DFT results

ωB97M-V//r²SCAN+rVV10 predicts that the etch step (*Si)2(*SiCl)SiCl + HCl(g) → (*Si)2SiCl2 + *SiHCl (HCl breaking the Si-Si dimer bond) on Si(100)-(2×1), with one Cl on each dimer atom (1.18 nm² cell) (remark: r2SCAN+rVV10 missed its lab check on barriers; a lower path may exist) has an activation energy from the adsorbed state of 1.89 eV, a transition state energy with respect to the separated reactants of 1.74 eV, a reverse activation barrier, E_a,rev of 1.94 eV and a largest cumulative energy rise between any state and a later one on the reaction pathway of 1.89 eV.